DFT results

compound; symmetry; case; functional; remark; surface energy [J/m2]
NaLiHfZr3N6(2-1-13) slab; P3112; -; r2SCAN meta-GGA; -; 1.37
Hf3TiGe7TcF32; Cm; (201) surface; r2SCAN+rVV10; may be polar; 0.17
AgCN(11-20) slab; R3m; -; r2SCAN+rVV10; -; 0.18
PtTe5; P2/m; (001) surface, another cut; r2SCAN+rVV10; -; 0.50
BiW2Se4Br3(10-12) slab; P312; -; r2SCAN meta-GGA; may be polar; 0.41
InAl3N4; Pmn21; (230) surface; r2SCAN meta-GGA; -; 2.14
Ru2ZnSn(10-11) slab; P63/mmc; -; r2SCAN+rVV10; -; 1.75
Ta3IrAl2(10-11) slab; P6/mmm; -; r2SCAN meta-GGA; -; 2.44